Simulation summary

| Formula | Symmetry | System | Method | Result |
|---|---|---|---|---|
| HfCuSi | Pnma | - | DFT-r2SCAN | magnetic moment 0.00 μB/atom |
| orthorhombic TlCu<sub>2</sub>TaS<sub>4</sub> | Ama2 | - | DD-r2SCANH with spin-orbit coupling | excess of the least direct gap over the band gap by DD-r2SCANH 0.01 eV |
| hexagonal ScRuSi | P-62m | - | DFT-PBEsol | bulk modulus 172 GPa |
| rhombohedral Pd<sub>2</sub>AgAu(0001) surface | R3m | - | DFT-r2SCAN | adsorption energy of OH by r2SCAN 0.50 eV; adsorption energy of OOH by r2SCAN 3.91 eV; adsorption energy of OH less that of OOH by r2SCAN -3.413 eV |
| monoclinic Sr<sub>3</sub>W<sub>2</sub>O<sub>9</sub> | C2/c | bromine interstitial defect | r2SCAN, against HSE06's band edges | defect's donor level, below the conduction-band bottom 2.42 eV; defect's acceptor level, above the valence-band top 1.87 eV; defect's deepest level, from the nearer band edge 1.87 eV |
| monoclinic La<sub>7</sub>Ga<sub>16</sub>WO<sub>36</sub> | Cm | - | DFT-HSE06 | calculated band gap 1.75 eV |
| Sr4Ca3CdCo4(PO4)8 | P1 | - | r2SCAN+U | density 4.01 g/cm³; energy above competing phases 13 meV/atom |
| tetragonal ZrFe<sub>2</sub>Si<sub>2</sub> | I4/mmm | - | DFT-r2SCAN | density 6.04 g/cm³; energy above competing phases -13 meV/atom; cohesive energy 5.43 eV/atom; states at Fermi level 0.26 per eV per atom |
| monoclinic TiNb<sub>2</sub>(001) surface | C2/m | - | DFT-r2SCAN | work function 4.56 eV |
| σ-Ta<sub>11</sub>Al<sub>4</sub>(100) surface | - | - | DFT-r2SCAN | surface energy 2.41 J/m2 |
| Ba2Ni2CuN2 | Cmce | - | DFT-r2SCAN | largest atomic moment 0.47 μB; magnetisation 0.00 T; size of the spin polarisation at Fermi level 0.00 %; lead of parallel spins over the best other order -6 meV per magnetic atom |
| hexagonal NaHf<sub>3</sub>N<sub>4</sub> | P6<sub>3</sub>/mmc | - | DFT-r2SCAN | volume 12.4 Å³/atom |
| orthorhombic Y<sub>3</sub>Au<sub>4</sub>Al<sub>7</sub> | Immm | - | DFT-r2SCAN | magnetic moment 0.00 μB/atom |
| monoclinic ordered Ga<sub>0.75</sub>Al<sub>0.25</sub>N | Pm | - | DFT-HSE06 | least vertical distance from the electrons' band to the next, near its edge, in HSE06, up to 5 eV 2.32 eV |
| orthorhombic Ba<sub>4</sub>P<sub>3</sub> | Pbam | - | r2SCAN+rVV10 | formation energy -1.28 eV/atom |
| Sc3As2S | P-3m1 | (10-13) surface | DFT-r2SCAN | surface energy 0.85 J/m2 |